First-principles data

With hybrid DFT (HSE06), we obtain for barium lanthanum tungsten oxide (Ba2LaWO6) (space group #128) a computed band gap of 0.57 eV.
Calculations on Sc2GeTe (space group #166) (temperature: 300, mass of: Te, mass: 54.0) with Boltzmann equation in r2SCAN, with Te's mass set to 54 yield a mean width of the phonons, as a share of their frequency, at 300 K by the Boltzmann equation in r2SCAN, with one element's mass changed of 0.59 %, a share of the lattice thermal conductivity that is tunnelling between modes at 300 K by the Boltzmann equation in r2SCAN, with one element's mass changed of 0.83 %, a share of the heat-carrying phonons' scattering that is by four-phonon collisions at 300 K by the Boltzmann equation in r2SCAN, with one element's mass changed of 12.5 % and a free path beyond which half of the heat is carried at 300 K by the Boltzmann equation in r2SCAN, with one element's mass changed of 26.7 nm.
Calculations on hafnium nitride (Hf4N) (space group #64) with r2SCAN+rVV10 yield a net moment of 0.00 μB/atom.
Calculations on zirconium monobromide (space group #166) with r2SCAN+D4 yield a net moment of 0.00 μB/atom.
Calculations on barium indium germanide (BaIn2Ge2) (space group #164) with DFT (r2SCAN) yield a width of the hyperbolic range of photon energy of 0.00 eV, a chroma C* of 6, a lightness L* of 74.7, a redness a* of 0.00, a yellowness b* of -6 and a least plasma energy over polarisations of 1.15 eV.
With r2SCAN+rVV10, we obtain for AgSn2Te3 (space group Immm) an energy of formation of -0.22 eV/atom.
Calculations on the Mg-Ga compound Mg3Ga (space group #221) with DFT (r2SCAN) yield a phonon-limited resistivity at 300 K along the best direction of 8.10 μΩ cm.
Calculations on the (11-20) surface of Ag3NSeO3 (space group R3c) with r2SCAN+rVV10 yield an ionization energy of 5.34 eV.
With DFT (r2SCAN), we obtain for the (010) facet of lithium aluminum selenide (space group #33) an ionization energy of 6.44 eV.
Calculations on CaCu3Fe2Sb2O12 (space group #201) with r2SCAN+U yield a computed least direct gap of 2.37 eV and a computed band gap with spin-orbit coupling of 2.23 eV.
With r2SCAN+rVV10, we obtain for the (010) facet of Ca-Au compound Ca3Au (space group #62) a work function of 2.80 eV.
With r2SCAN+rVV10, we obtain for ordered Hg0.5Cd0.5S (space group #156) a density of 6.18 g/cm³, an energy above competing phases of 25 meV/atom and a cohesive energy of 2.55 eV/atom.